{"compound": "polar orthorhombic (Pca21) Hf0.75Zr0.25O2 with uncompensated vacancies on 6.25% of the O sites", "system": "stress-free, one quasi-random Hf24Zr8O60 cell, single domain, axis 1 the long one and 3 along the polarization as counted from fluorite", "method": "r2SCAN+rVV10", "remark": "not checked against measurements", "second-order elastic constant C44 [GPa]": 91, "second-order elastic constant C55 [GPa]": 93, "second-order elastic constant C66 [GPa]": 132}
{"compound": "antipolar orthorhombic (Pbca) ZrO2 with Gd on 12.5% of the cation sites and compensating vacancies on 3.12% of the O sites", "system": "stress-free, one quasi-random Zr28Gd4O62 cell", "method": "r2SCAN+rVV10", "remark": "not checked against measurements; a more distorted form of the stress-free polar phase is lower", "energy relative to the polar orthorhombic Pca2_1 phase [meV per formula unit]": -16.3}